{"formula": "Y5Mo2O12", "sg": "C2", "case": "Y_{i} diffusion, ion charge: 3, path: the easiest", "xc": "r²SCAN+U on a learned potential's paths", "diffusion energy barrier [eV]": 2.37}